DFT results

- Ca3AgAl8 [R3m, #160]: DFT (r2SCAN) plasma frequency 5.04 eV, rms Fermi velocity 6.25 ×10⁵ m/s, resistivity times mean free path 13.1 ×10⁻¹⁶ Ω m², lowest plasma frequency 4.43 eV, highest plasma frequency 5.32 eV, resistivity times mean free path along best axis 11.9 ×10⁻¹⁶ Ω m²
- Nb3S5 [P1, #1]: DFT (r2SCAN) shear modulus 62.7 GPa, Young's modulus 153 GPa, Poisson ratio 0.22, density 4.95 g/cm³, hydrostatic bulk modulus 86.3 GPa, universal anisotropy index 0.29
- SrRhIrSi2 [I-4m2, #119]: DFT (r2SCAN) mean interband ε2 from 800 to 2500 nm 20
- Y6Sb2PTe3 [C2/m, #12]: r2SCAN+rVV10 plasma frequency 2.60 eV, rms Fermi velocity 4.81 ×10⁵ m/s, resistivity times mean free path 37.1 ×10⁻¹⁶ Ω m², lowest plasma frequency 2.23 eV, highest plasma frequency 3.16 eV, resistivity times mean free path along best axis 24.9 ×10⁻¹⁶ Ω m²